Simulation summary

HSE06+SOC predicts that FeSi-type PtAl has a undoped carriers of each sign (300 K) of 7.9e+20 per cm³, a undoped carriers of each sign (600 K) of 8.4e+20 per cm³ and a undoped carriers of each sign (900 K) of 9.2e+20 per cm³.
r²SCAN+SOC predicts that Sr₂Bi₂O₂Te₃ (space group C2/m) (remark: The undoped crystal's own electrons and holes change the coefficient by 10 μV/K or more up to 10¹⁹ per cm³ at 900 K, and the second set's often at heavier doping and lower temperature too. Those values hang on the gap, and on giving electrons and holes the same relaxation time. r2SCAN usually makes a gap too narrow. HSE06 gives these bands a gap of 0.84 eV) has a undoped carriers of each sign (600 K) of 8e+16 per cm³ and a undoped carriers of each sign (900 K) of 1.9e+18 per cm³.
r²SCAN+SOC gives FeSi₄P₄ (space group P1) (remark: The undoped crystal's own electrons and holes change the coefficient by 10 μV/K or more up to 10¹⁸ per cm³ at 900 K, and the second set's often at heavier doping and lower temperature too. Those values hang on the gap, and on giving electrons and holes the same relaxation time. r2SCAN usually makes a gap too narrow. HSE06 gives these bands a gap of 1.76 eV) a undoped carriers of each sign (600 K) of 1.3e+15 per cm³ and a undoped carriers of each sign (900 K) of 1.7e+17 per cm³.
r²SCAN+SOC gives Ag₂ZrTe₃ (space group C2/m) (remark: The undoped crystal's own electrons and holes change the coefficient by 10 μV/K or more up to 10¹⁹ per cm³ at 600 K and up to 10²⁰ at 900 K, and the second set's often at heavier doping and lower temperature too. Those values hang on the gap, and on giving electrons and holes the same relaxation time. r2SCAN usually makes a gap too narrow. HSE06 gives these bands a gap of 0.77 eV) a undoped carriers of each sign (300 K) of 3.9e+15 per cm³, a undoped carriers of each sign (600 K) of 1.3e+18 per cm³ and a undoped carriers of each sign (900 K) of 1.1e+19 per cm³.
r²SCAN+SOC gives BaIr₄S₈ (space group C2/m) (remark: The undoped crystal's own electrons and holes change the coefficient by 10 μV/K or more up to 10¹⁹ per cm³ at 900 K, and the second set's often at heavier doping and lower temperature too. Those values hang on the gap, and on giving electrons and holes the same relaxation time. r2SCAN usually makes a gap too narrow. HSE06 gives these bands a gap of 1.61 eV) a undoped carriers of each sign (600 K) of 1.8e+16 per cm³ and a undoped carriers of each sign (900 K) of 1.1e+18 per cm³.
r²SCAN+SOC gives YbIn₂Se₄ (space group Cccm) (remark: The undoped crystal's own electrons and holes change the coefficient by 10 μV/K or more up to 10²¹ per cm³ at 300 K, up to 10²¹ at 600 K and up to 10²¹ at 900 K, and the second set's often at heavier doping and lower temperature too. Those values, of which some even have their sign reversed, hang on the overlap, and on giving electrons and holes the same relaxation time. r2SCAN can close a real gap. HSE06 gives these bands a gap of 0.88 eV; The holes are so heavy that they may hop rather than move in bands, which the calculation assumes) a undoped carriers of each sign (300 K) of 5.5e+20 per cm³, a undoped carriers of each sign (600 K) of 1.2e+21 per cm³ and a undoped carriers of each sign (900 K) of 1.8e+21 per cm³.
HSE06+SOC gives Sc₂Rh₅GaB₂ (space group P4/mbm) a undoped carriers of each sign (300 K) of 1.1e+21 per cm³, a undoped carriers of each sign (600 K) of 1.2e+21 per cm³ and a undoped carriers of each sign (900 K) of 1.3e+21 per cm³.
r²SCAN+SOC predicts that wurtzite gallium(III) antimonide (space group P6₃mc) (remark: The undoped crystal's own electrons and holes change the coefficient by 10 μV/K or more up to 10¹⁹ per cm³ at 600 K and up to 10¹⁹ at 900 K, and the second set's often at heavier doping and lower temperature too. Those values, of which some even have their sign reversed, hang on the gap, and on giving electrons and holes the same relaxation time. r2SCAN usually makes a gap too narrow. HSE06 gives these bands a gap of 0.50 eV) has a undoped carriers of each sign (300 K) of 3.3e+16 per cm³, a undoped carriers of each sign (600 K) of 9.9e+17 per cm³ and a undoped carriers of each sign (900 K) of 4.9e+18 per cm³.
HSE06+SOC gives AgAl5Te8 (space group P-42m) a undoped carriers of each sign (900 K) of 7e+15 per cm³.
HSE06+SOC predicts that CdIn₄P₄Se (space group R3m) has a undoped carriers of each sign (900 K) of 7.9e+15 per cm³.
r²SCAN+SOC gives Cu₂CdSiTe₂S₂ (space group C2) (remark: The undoped crystal's own electrons and holes change the coefficient by 10 μV/K or more up to 10¹⁸ per cm³ at 900 K, and the second set's often at heavier doping and lower temperature too. Those values hang on the gap, and on giving electrons and holes the same relaxation time. r2SCAN usually makes a gap too narrow. HSE06 gives these bands a gap of 1.55 eV) a undoped carriers of each sign (600 K) of 1.9e+15 per cm³ and a undoped carriers of each sign (900 K) of 1.1e+17 per cm³.
r²SCAN+SOC predicts that Cu2InAlSe2S2 (space group P1) (remark: The undoped crystal's own electrons and holes change the coefficient by 10 μV/K or more up to 10¹⁸ per cm³ at 900 K, and the second set's often at heavier doping and lower temperature too. Those values hang on the gap, and on giving electrons and holes the same relaxation time. r2SCAN usually makes a gap too narrow. HSE06 gives these bands a gap of 1.71 eV) has a undoped carriers of each sign (600 K) of 4.8e+15 per cm³ and a undoped carriers of each sign (900 K) of 2.1e+17 per cm³.